Calculated properties

InGaZnO4 (amorphous, quench rate = 270 K/ps), H atom (neighbours Zn at 1.75 Å (which has 3 O), Zn at 1.78 Å (3 O), Ga at 2.05 Å (3 O); nearest O at 2.48 and 2.53 Å; H at 2.20 Å) at an O vacancy holding two H (charge 0; as two H on metals; the missing O was bonded to 1 In, 1 Ga and 2 Zn; nearest metals Ga at 1.8 Å, Zn at 2.0 Å, In at 2.2 Å, Zn at 2.3 Å and In at 3.6 Å)
functional: HSE06 on r²SCAN geometries
remark: such values missed their lab check, which had only other elements; a learned potential made the glass
C_Q (e²qQ/h) of ²H: -0.040 MHz
asymmetry parameter η of the electric field gradient tensor: 0.23

amorphous In-Ga-Zn oxide (In:Ga:Zn = 1:3:2), H atom (of a hydroxyl; nearest O at 1.000 and 1.54 Å; its O has Zn at 2.00 Å (which has 4 O), Zn at 2.06 Å (4 O), In at 2.26 Å (5 O)) at interstitial H (charge +1; as a hydroxyl; nearest metals Zn at 2.5 Å, In at 2.5 Å, Ga at 2.5 Å, Zn at 2.6 Å and In at 2.7 Å)
functional: r2SCAN
remark: such values missed their lab check, which had only other elements; a learned potential made the glass
C_Q (e²qQ/h) of ²H: 0.185 MHz
asymmetry parameter η of the electric field gradient tensor: 0.06

amorphous In-Ga-Zn-O (In:Ga:Zn = 1:3:6), H atom (of a hydroxyl; nearest O at 0.966 and 2.34 Å; its O has Ga at 1.93 Å (which has 5 O), Zn at 1.93 Å (4 O)) at interstitial H (charge -1; as a hydroxyl; nearest metals Zn at 2.4 Å, Ga at 2.4 Å, Zn at 2.6 Å, Ga at 2.9 Å and Zn at 3.2 Å)
functional: HSE06 on r²SCAN geometries
remark: such values missed their lab check, which had only other elements; a learned potential made the glass; it may ionize in a larger cell; metals trap two of the electrons, and in HSE06 such forms are almost never as stable as charge +1
C_Q (e²qQ/h) of ²H: 0.298 MHz
asymmetry parameter η of the electric field gradient tensor: 0.08

a-Ga-Zn-O (cation ratio Ga:Zn = 5:1), H atom (neighbours Ga at 1.68 Å (which has 4 O), Ga at 1.97 Å (5 O); nearest O at 2.40 and 2.46 Å) at interstitial H (charge -1; as H on metal; nearest metals Ga at 1.7 Å, Ga at 2.0 Å, Ga at 2.5 Å, Zn at 2.9 Å and Ga at 3.1 Å)
functional: HSE06 on r²SCAN geometries
remark: such values missed their lab check, which had only other elements; a learned potential made the glass; usually not the lowest form at this charge
C_Q (e²qQ/h) of ²H: 0.048 MHz
asymmetry parameter η of the electric field gradient tensor: 0.62

amorphous In-Ga-Zn-O (In:Ga:Zn = 10:1:1), H atom (neighbours Zn at 1.82 Å (which has 5 O), In at 1.97 Å (5 O), In at 2.11 Å (6 O); nearest O at 2.44 and 2.49 Å) at interstitial H (charge -1; as H on metal; nearest metals Zn at 1.8 Å, In at 2.0 Å, In at 2.1 Å, Zn at 3.2 Å and In at 3.3 Å)
functional: HSE06 on r²SCAN geometries
remark: such values missed their lab check, which had only other elements; a learned potential made the glass; usually not the lowest form at this charge
C_Q (e²qQ/h) of ²H: 0.042 MHz
asymmetry parameter η of the electric field gradient tensor: 0.70

amorphous In-Ga-Zn-O (In:Ga:Zn = 2:1:2), H atom (neighbours Zn at 1.60 Å (which has 3 O), In at 2.31 Å (5 O), In at 2.32 Å (4 O); nearest O at 2.73 and 2.80 Å) at an O vacancy holding one H (charge -1; as H on metal; the missing O was bonded to 2 In, 1 Ga and 1 Zn; nearest metals Zn at 1.9 Å, In at 2.0 Å, In at 2.5 Å, Ga at 2.6 Å and Zn at 3.2 Å)
functional: LAK on r²SCAN geometries
remark: such values missed their lab check, which had only other elements; a learned potential made the glass; metals trap two of the electrons, and in HSE06 such forms are almost never as stable as charge +1
C_Q (e²qQ/h) of ²H: 0.063 MHz
asymmetry parameter η of the electric field gradient tensor: 0.27

amorphous In-Zn oxide (In:Zn = 1:2), H atom (of a hydroxyl; nearest O at 0.969 and 2.71 Å; its O has Zn at 1.99 Å (which has 4 O), Zn at 2.04 Å (4 O), Zn at 2.06 Å (4 O)) at interstitial H (charge -1; as a hydroxyl; nearest metals Zn at 2.5 Å, Zn at 2.5 Å, In at 2.5 Å, Zn at 2.6 Å and Zn at 2.8 Å)
functional: r2SCAN
remark: such values missed their lab check, which had only other elements; a learned potential made the glass; metals trap two of the electrons, and in HSE06 such forms are almost never as stable as charge +1
C_Q (e²qQ/h) of ²H: 0.292 MHz
asymmetry parameter η of the electric field gradient tensor: 0.04

amorphous In-Ga-Zn-O (In:Ga:Zn = 3:1:2), H atom (of a hydroxyl; nearest O at 0.977 and 1.91 Å; its O has In at 2.27 Å (which has 6 O), In at 2.30 Å (5 O), In at 2.32 Å (6 O)) at interstitial H (charge -1; as a hydroxyl; nearest metals In at 2.3 Å, In at 2.4 Å, In at 2.4 Å, In at 2.8 Å and In at 2.9 Å)
functional: HSE06 on r²SCAN geometries
remark: such values missed their lab check, which had only other elements; a learned potential made the glass; it may ionize in a larger cell; metals trap two of the electrons, and in HSE06 such forms are almost never as stable as charge +1
C_Q (e²qQ/h) of ²H: 0.259 MHz
asymmetry parameter η of the electric field gradient tensor: 0.06

a-In-Zn-O (cation ratio In:Zn = 2:1), H atom (of a hydroxyl; nearest O at 0.996 and 1.73 Å; its O has Zn at 2.05 Å (which has 4 O), In at 2.21 Å (6 O), Zn at 2.30 Å (5 O)) at interstitial H (charge +1; as a hydroxyl; nearest metals Zn at 2.4 Å, In at 2.7 Å, In at 2.7 Å, Zn at 2.8 Å and In at 2.9 Å)
functional: r2SCAN
remark: such values missed their lab check, which had only other elements; a learned potential made the glass; includes a lasting rearrangement of the glass
C_Q (e²qQ/h) of ²H: 0.204 MHz
asymmetry parameter η of the electric field gradient tensor: 0.02

amorphous In-Ga-Zn-O (In:Ga:Zn = 5:1:6), H atom (of a hydroxyl; nearest O at 0.998 and 1.73 Å; its O has Zn at 2.10 Å (which has 4 O), In at 2.28 Å (5 O), In at 2.36 Å (6 O)) at interstitial H (charge +1; as a hydroxyl; nearest metals Zn at 2.5 Å, In at 2.6 Å, In at 2.7 Å, In at 3.1 Å and Ga at 3.2 Å)
functional: r2SCAN
remark: such values missed their lab check, which had only other elements; a learned potential made the glass
C_Q (e²qQ/h) of ²H: 0.201 MHz
asymmetry parameter η of the electric field gradient tensor: 0.05

amorphous Ga2O3, H atom (of a hydroxyl; nearest O at 0.978 and 1.67 Å; its O has Ga at 1.78 Å (which has 4 O)) at interstitial H (charge -1; as a hydroxyl; nearest metals Ga at 2.4 Å, Ga at 2.7 Å, Ga at 2.8 Å, Ga at 2.9 Å and Ga at 3.1 Å)
functional: r2SCAN
remark: such values missed their lab check, which had only other elements; a learned potential made the glass; metals trap two of the electrons, and in HSE06 such forms are almost never as stable as charge +1
C_Q (e²qQ/h) of ²H: 0.243 MHz
asymmetry parameter η of the electric field gradient tensor: 0.06

a-In-Ga-O (cation ratio In:Ga = 3:1), H atom (of a hydroxyl; nearest O at 0.987 and 1.84 Å; its O has In at 2.12 Å (which has 5 O), In at 2.28 Å (6 O), In at 2.30 Å (6 O)) at interstitial H (charge +1; as a hydroxyl; nearest metals In at 2.4 Å, Ga at 2.7 Å, In at 2.7 Å, In at 2.8 Å and In at 2.9 Å)
functional: r2SCAN
remark: such values missed their lab check, which had only other elements; a learned potential made the glass
C_Q (e²qQ/h) of ²H: 0.231 MHz
asymmetry parameter η of the electric field gradient tensor: 0.03